First-principles data

optB88-vdW run on HfZrSiGeTe₈, two-dimensional crystal finished: ionisation energy = 4.29 eV
rSCAN run on arsenic selenide, two-dimensional crystal, on the lattice of Sb2Se3 finished: ionisation energy = 5.72 eV
PBE run on Sn3S4Se2, sheet finished: ionisation energy = 6.14 eV
PBE run on GeSSe, two-dimensional crystal (remark: doubtful) finished: ionisation energy = 6.06 eV
LDA run on ZrS2, sheet, +0.75% biaxial strain in its plane finished: ionisation energy = 6.54 eV
MS2 run on Bi2Te3, sheet, +0.5% biaxial strain in its plane finished: ionisation energy = 5.51 eV
PBEsol run on Bi₂SbAsSe₃Te₃, two-dimensional crystal, -1% biaxial strain in its plane (remark: doubtful) finished: ionisation energy = 5.40 eV
SCAN run on potassium iodide, two-dimensional crystal, on the lattice of TlI finished: ionisation energy = 6.02 eV
LAK run on AgBiCl₄ (silver bismuth chloride), two-dimensional crystal finished: ionisation energy = 6.89 eV
HSE03 run on molybdenum diselenide, two-dimensional crystal, -2.4% uniaxial strain in its plane, at right angles to a shortest lattice vector finished: ionisation energy = 5.56 eV
PBEsol run on MnBi2S4, sheet finished: ionisation energy = 5.46 eV
RPBE run on CrSnTe₃ (chromium tin telluride), two-dimensional crystal finished: ionisation energy = 4.68 eV
PBE run on Sn₃MgO₄ (tin magnesium oxide), two-dimensional crystal (remark: doubtful) finished: ionisation energy = 5.34 eV
PBE run on In6TeSSe4, sheet, +0.8% uniaxial strain in its plane, at right angles to a shortest lattice vector (remark: doubtful) finished: ionisation energy = 5.81 eV
PBE+D3(BJ) run on indium oxychloride, two-dimensional crystal, +1.2% biaxial strain in its plane finished: ionisation energy = 7.75 eV
PBE0@PBE run on Bi4OSe5, sheet (remark: doubtful) finished: ionisation energy = 6.42 eV
r2SCAN run on InSbSTe₂, two-dimensional crystal (remark: doubtful) finished: ionisation energy = 5.78 eV
WC run on Tl2O, sheet finished: ionisation energy = 4.87 eV
HSE06 run on Ge2SSe, sheet finished: ionisation energy = 5.00 eV
PBEsol run on GaSbSeTe2, sheet (remark: doubtful) finished: ionisation energy = 5.21 eV
PBE+D3 run on InGaTe₂ (indium gallium telluride), two-dimensional crystal (remark: doubtful) finished: ionisation energy = 5.35 eV
HSE06 run on PbSnO2, sheet, +0.75% uniaxial strain along a shortest lattice vector (remark: doubtful: the step to a band edge, which was taken from another method's bands, may not hold here) finished: ionisation energy = 6.34 eV
PBE run on indium(I) chloride, two-dimensional crystal, on the lattice of InBr finished: ionisation energy = 5.48 eV
r2SCAN run on Ga3As3H2, sheet (remark: doubtful) finished: ionisation energy = 3.78 eV